Relaxed structures from a DFT study of the etch step CH2F2(g) → CH2 (on 2 O) + 2 F (each on 1 Ti), with the surface's Ti-O and Ti-O parted (CH2F2 breaking its C-F bond) on bare anatase TiO2(001)

They can include metastable forms and reference structures, such as a clean host or a free molecule. Learned potentials proposed many of the starting structures, and made any amorphous part.

A slab (CF2H2O72Ti36), relaxed in r2SCAN+rVV10 with the first 54 atoms held:
113
Lattice="11.3252 0 0 0 11.3252 0 0 0 25" pbc="T T F"
O 3.769 2.027 6
O 7.544 2.027 6
O 11.319 2.027 6
O 3.769 5.802 6
O 7.544 5.802 6
O 11.319 5.802 6
O 3.769 9.577 6
O 7.544 9.577 6
O 11.319 9.577 6
Ti 3.769 3.681 6.552
Ti 7.544 3.681 6.552
Ti 11.319 3.681 6.552
Ti 3.769 7.456 6.552
Ti 7.544 7.456 6.552
Ti 11.319 7.456 6.552
Ti 3.769 11.231 6.552
Ti 7.544 11.231 6.552
Ti 11.319 11.231 6.552
O 1.882 0.134 6.915
O 5.657 0.134 6.915
O 9.432 0.134 6.915
O 1.882 3.909 6.915
O 5.657 3.909 6.915
O 9.432 3.909 6.915
O 1.882 7.684 6.915
O 5.657 7.684 6.915
O 9.432 7.684 6.915
O 3.769 3.637 8.476
O 7.544 3.637 8.476
O 11.319 3.637 8.476
O 3.769 7.412 8.476
O 7.544 7.412 8.476
O 11.319 7.412 8.476
O 3.769 11.187 8.476
O 7.544 11.187 8.476
O 11.319 11.187 8.476
Ti 1.881 3.761 8.87
Ti 5.657 3.761 8.87
Ti 9.432 3.761 8.87
Ti 1.881 7.536 8.87
Ti 5.657 7.536 8.87
Ti 9.432 7.536 8.87
Ti 1.881 11.311 8.87
Ti 5.657 11.311 8.87
Ti 9.432 11.311 8.87
O 1.881 1.839 9.29
O 5.657 1.839 9.29
O 9.432 1.839 9.29
O 1.881 5.614 9.29
O 5.657 5.614 9.29
O 9.432 5.614 9.29
O 1.881 9.389 9.29
O 5.657 9.389 9.29
O 9.432 9.389 9.29
O 1.883 7.509 10.845
O 9.421 7.509 10.847
O 1.823 3.715 10.87
O 5.652 3.713 10.858
O 9.504 3.711 10.869
O 5.674 7.503 10.855
O 1.936 11.277 10.852
O 5.658 11.293 10.862
O 9.384 11.279 10.85
Ti 1.883 1.871 11.267
Ti 5.65 1.879 11.3
Ti 9.448 1.872 11.265
Ti 1.835 5.647 11.299
Ti 5.662 5.648 11.277
Ti 9.479 5.649 11.296
Ti 1.899 9.407 11.255
Ti 5.664 9.425 11.268
Ti 9.413 9.41 11.257
O 11.319 9.315 11.637
O 11.32 1.582 11.675
O 3.749 1.791 11.717
O 7.572 1.797 11.712
O 3.774 5.512 11.652
O 7.549 5.472 11.66
O 11.317 5.583 11.683
O 3.784 9.28 11.658
O 7.536 9.3 11.664
O 5.671 5.833 13.223
O 1.902 5.926 13.201
O 9.402 5.928 13.201
O 1.89 9.553 13.201
O 5.66 9.623 13.225
O 9.426 9.565 13.201
O 5.647 2.02 13.263
O 9.528 2.049 13.301
O 1.809 2.055 13.258
Ti 11.319 9.419 13.55
Ti 11.319 1.541 13.585
Ti 3.749 1.813 13.646
Ti 7.558 1.853 13.619
Ti 3.768 5.633 13.561
Ti 7.558 5.582 13.569
Ti 3.78 9.359 13.578
Ti 7.54 9.373 13.596
Ti 11.312 6.039 13.741
O 3.748 0.139 14.107
O 7.573 3.917 14.131
O 3.742 3.98 14.135
O 7.58 0.201 14.17
O 3.802 7.719 14.157
O 7.521 7.737 14.152
O 11.313 11.243 14.184
O 11.316 7.864 14.37
O 11.309 4.865 14.894
H 1.745 3.732 15.311
F 0.452 2.205 15.625
F 2.645 2.025 15.911
C 1.608 2.915 16.007
H 1.462 3.18 17.05

A slab (CF2H2O72Ti36), relaxed in r2SCAN+rVV10 with the first 54 atoms held:
113
Lattice="11.3252 0 0 0 11.3252 0 0 0 25" pbc="T T F"
O 3.769 2.027 6
O 7.544 2.027 6
O 11.319 2.027 6
O 3.769 5.802 6
O 7.544 5.802 6
O 11.319 5.802 6
O 3.769 9.577 6
O 7.544 9.577 6
O 11.319 9.577 6
Ti 3.769 3.681 6.552
Ti 7.544 3.681 6.552
Ti 11.319 3.681 6.552
Ti 3.769 7.456 6.552
Ti 7.544 7.456 6.552
Ti 11.319 7.456 6.552
Ti 3.769 11.231 6.552
Ti 7.544 11.231 6.552
Ti 11.319 11.231 6.552
O 1.882 0.134 6.915
O 5.657 0.134 6.915
O 9.432 0.134 6.915
O 1.882 3.909 6.915
O 5.657 3.909 6.915
O 9.432 3.909 6.915
O 1.882 7.684 6.915
O 5.657 7.684 6.915
O 9.432 7.684 6.915
O 3.769 3.637 8.476
O 7.544 3.637 8.476
O 11.319 3.637 8.476
O 3.769 7.412 8.476
O 7.544 7.412 8.476
O 11.319 7.412 8.476
O 3.769 11.187 8.476
O 7.544 11.187 8.476
O 11.319 11.187 8.476
Ti 1.881 3.761 8.87
Ti 5.657 3.761 8.87
Ti 9.432 3.761 8.87
Ti 1.881 7.536 8.87
Ti 5.657 7.536 8.87
Ti 9.432 7.536 8.87
Ti 1.881 11.311 8.87
Ti 5.657 11.311 8.87
Ti 9.432 11.311 8.87
O 1.881 1.839 9.29
O 5.657 1.839 9.29
O 9.432 1.839 9.29
O 1.881 5.614 9.29
O 5.657 5.614 9.29
O 9.432 5.614 9.29
O 1.881 9.389 9.29
O 5.657 9.389 9.29
O 9.432 9.389 9.29
O 9.435 7.506 10.844
O 1.868 3.717 10.861
O 5.678 3.717 10.861
O 9.434 3.721 10.865
O 1.906 7.505 10.851
O 5.638 7.505 10.85
O 1.881 11.283 10.86
O 5.663 11.282 10.86
O 9.435 11.278 10.861
Ti 1.87 1.876 11.289
Ti 5.674 1.877 11.289
Ti 9.434 1.877 11.286
Ti 1.884 5.65 11.27
Ti 5.661 5.65 11.27
Ti 9.434 5.652 11.275
Ti 1.891 9.422 11.268
Ti 5.652 9.422 11.268
Ti 9.435 9.418 11.265
O 0.003 5.549 11.643
O 7.542 5.551 11.643
O 7.553 1.742 11.707
O 11.315 1.745 11.707
O 3.773 1.764 11.697
O 3.772 5.488 11.652
O 0 9.279 11.656
O 3.772 9.31 11.663
O 7.544 9.279 11.656
O 1.901 5.836 13.209
O 5.642 5.838 13.209
O 9.435 5.867 13.198
O 9.435 9.53 13.22
O 1.887 9.552 13.222
O 5.657 9.551 13.222
O 1.863 2.009 13.271
O 5.682 2.009 13.273
O 9.434 2.009 13.264
Ti 7.55 1.719 13.643
Ti 11.318 1.723 13.643
Ti 3.772 1.797 13.605
Ti 3.772 5.566 13.573
Ti 0.003 5.66 13.578
Ti 7.541 5.664 13.579
Ti 0 9.328 13.572
Ti 3.772 9.343 13.594
Ti 7.543 9.327 13.571
O 0.01 0.042 14.086
O 7.534 0.038 14.086
O 3.772 3.912 14.139
O 3.771 0.141 14.159
O 7.556 4.049 14.179
O 11.312 4.042 14.175
O 0.009 7.686 14.189
O 3.771 7.698 14.155
O 7.535 7.686 14.191
H 9.431 3.601 15.397
F 8.326 1.981 15.861
F 10.536 1.982 15.866
C 9.431 2.777 16.104
H 9.428 3.028 17.162

A slab (CF2H2O72Ti36), relaxed in r2SCAN+rVV10 with the first 54 atoms held:
113
Lattice="11.3252 0 0 0 11.3252 0 0 0 25" pbc="T T F"
O 3.769 2.027 6
O 7.544 2.027 6
O 11.319 2.027 6
O 3.769 5.802 6
O 7.544 5.802 6
O 11.319 5.802 6
O 3.769 9.577 6
O 7.544 9.577 6
O 11.319 9.577 6
Ti 3.769 3.681 6.552
Ti 7.544 3.681 6.552
Ti 11.319 3.681 6.552
Ti 3.769 7.456 6.552
Ti 7.544 7.456 6.552
Ti 11.319 7.456 6.552
Ti 3.769 11.231 6.552
Ti 7.544 11.231 6.552
Ti 11.319 11.231 6.552
O 1.882 0.134 6.915
O 5.657 0.134 6.915
O 9.432 0.134 6.915
O 1.882 3.909 6.915
O 5.657 3.909 6.915
O 9.432 3.909 6.915
O 1.882 7.684 6.915
O 5.657 7.684 6.915
O 9.432 7.684 6.915
O 3.769 3.637 8.476
O 7.544 3.637 8.476
O 11.319 3.637 8.476
O 3.769 7.412 8.476
O 7.544 7.412 8.476
O 11.319 7.412 8.476
O 3.769 11.187 8.476
O 7.544 11.187 8.476
O 11.319 11.187 8.476
Ti 1.881 3.761 8.87
Ti 5.657 3.761 8.87
Ti 9.432 3.761 8.87
Ti 1.881 7.536 8.87
Ti 5.657 7.536 8.87
Ti 9.432 7.536 8.87
Ti 1.881 11.311 8.87
Ti 5.657 11.311 8.87
Ti 9.432 11.311 8.87
O 1.881 1.839 9.29
O 5.657 1.839 9.29
O 9.432 1.839 9.29
O 1.881 5.614 9.29
O 5.657 5.614 9.29
O 9.432 5.614 9.29
O 1.881 9.389 9.29
O 5.657 9.389 9.29
O 9.432 9.389 9.29
O 1.879 3.721 10.86
O 5.665 3.721 10.86
O 9.434 3.723 10.862
O 1.9 7.503 10.853
O 5.644 7.503 10.852
O 9.435 7.503 10.85
O 1.877 11.281 10.858
O 5.666 11.28 10.858
O 9.434 11.279 10.859
Ti 1.873 1.875 11.284
Ti 5.67 1.876 11.285
Ti 9.434 1.876 11.286
Ti 1.885 5.651 11.272
Ti 5.658 5.651 11.272
Ti 9.434 5.651 11.273
Ti 1.889 9.424 11.268
Ti 5.655 9.425 11.269
Ti 9.434 9.422 11.269
O 3.772 1.752 11.686
O 7.549 1.758 11.699
O 11.319 1.759 11.699
O 0.001 5.54 11.65
O 3.772 5.504 11.66
O 7.543 5.54 11.65
O 3.772 9.306 11.661
O 7.545 9.284 11.654
O 11.323 9.284 11.654
O 1.893 5.82 13.22
O 5.65 5.821 13.22
O 9.434 5.821 13.215
O 1.886 9.563 13.221
O 5.657 9.564 13.221
O 9.434 9.553 13.224
O 1.875 1.999 13.259
O 5.668 1.999 13.259
O 9.434 1.986 13.251
Ti 3.772 1.784 13.599
Ti 7.547 1.767 13.635
Ti 11.321 1.768 13.635
Ti 0 5.597 13.577
Ti 3.772 5.564 13.582
Ti 7.544 5.597 13.577
Ti 0.002 9.332 13.572
Ti 3.771 9.345 13.59
Ti 7.541 9.332 13.572
O 7.549 0.077 14.118
O 11.319 0.077 14.118
O 3.772 3.911 14.14
O 0.011 3.951 14.109
O 7.532 3.951 14.109
O 3.772 0.129 14.162
O 0.002 7.691 14.166
O 3.771 7.698 14.154
O 7.542 7.69 14.167
H 9.434 0.348 15.652
F 8.33 2.008 15.911
F 10.537 2.009 15.912
C 9.434 1.258 16.249
H 9.433 1.131 17.33
